DFT results

[r²SCAN] Y3Ru2Ge (#123): stiffness coefficient c11 = 175 GPa, stiffness coefficient c12 = 74.3 GPa, stiffness coefficient c13 = 74.2 GPa, stiffness coefficient c33 = 144 GPa, stiffness coefficient c44 = 44.8 GPa, stiffness coefficient c66 = 46.6 GPa
[r²SCAN] Zn2OS (#122): stiffness coefficient c11 = 134 GPa, stiffness coefficient c12 = 92.8 GPa, stiffness coefficient c13 = 94.7 GPa, stiffness coefficient c33 = 141 GPa, stiffness coefficient c44 = 61.6 GPa, stiffness coefficient c66 = 52.4 GPa
[r²SCAN] SrGa2(P2O7)2 (#2): stiffness coefficient c45 = 7.0 GPa, stiffness coefficient c46 = 4.6 GPa, stiffness coefficient c56 = 4.6 GPa
[r2SCAN+U] clinopyroxene NaFeGe2O6: stiffness coefficient c46 = 8.9 GPa
[r2SCAN+U] MgCoP2O7 (P-1): stiffness coefficient c45 = -12.3 GPa, stiffness coefficient c46 = 1.4 GPa, stiffness coefficient c56 = -0.6 GPa
[r2SCAN+U] MgCr2Sb2(PO4)4 (#2): stiffness coefficient c24 = -4.6 GPa, stiffness coefficient c25 = -12.9 GPa, stiffness coefficient c26 = 2.0 GPa, stiffness coefficient c34 = -9.9 GPa, stiffness coefficient c35 = -2.9 GPa, stiffness coefficient c36 = 14.3 GPa
[r²SCAN] Sr2ZnRhO6 (I4/m): stiffness coefficient c11 = 231 GPa, stiffness coefficient c12 = 86.0 GPa, stiffness coefficient c13 = 122 GPa, stiffness coefficient c33 = 200 GPa, stiffness coefficient c44 = 29.2 GPa, stiffness coefficient c66 = 55.5 GPa
[r²SCAN] La3RhGa (C2/m): stiffness coefficient c44 = 20.2 GPa, stiffness coefficient c55 = 15.6 GPa, stiffness coefficient c66 = 11.2 GPa, stiffness coefficient c15 = 4.9 GPa, stiffness coefficient c25 = -5.0 GPa, stiffness coefficient c35 = -0.1 GPa
[r²SCAN] Sc2Ru4GaAl (#123): stiffness coefficient c11 = 281 GPa, stiffness coefficient c12 = 128 GPa, stiffness coefficient c13 = 134 GPa, stiffness coefficient c33 = 275 GPa, stiffness coefficient c44 = 76.4 GPa, stiffness coefficient c66 = 69.9 GPa
[r²SCAN] Cu3SiSeS3 (#8): stiffness coefficient c46 = -0.2 GPa
[r²SCAN] Sc7Sn3C2 (#65): stiffness coefficient c11 = 209 GPa, stiffness coefficient c12 = 41.5 GPa, stiffness coefficient c13 = 42.2 GPa, stiffness coefficient c22 = 149 GPa, stiffness coefficient c23 = 35.5 GPa, stiffness coefficient c33 = 223 GPa
[r²SCAN] CoAl4 (Cmmm): stiffness coefficient c44 = 90.5 GPa, stiffness coefficient c55 = 60.7 GPa, stiffness coefficient c66 = 93.6 GPa